{"compound": "CaGa2Se2S2", "space_group": "R-3m", "method": "r²SCAN+rVV10", "formation enthalpy [eV per atom]": -1.21}
{"compound": "Li2BeSiO4", "space_group": "Pc", "method": "hybrid DFT (HSE06)", "calculated E_gap [eV]": 8.04}
{"compound": "ThAu2Cd", "space_group": "Fm-3m", "method": "DFT (r2SCAN)", "G [GPa]": 18, "modulus of elasticity in tension [GPa]": 52}
{"compound": "KLi2FeO3", "space_group": "Cmcm", "method": "r²SCAN+U", "m_net per magnetic atom (spins free to rotate) [Bohr magnetons]": 0.00}